DFT results

RbCo2Se2 (space group No. 139) was studied in LDA, where its net magnetic moment μ equals 0.31 μB/atom.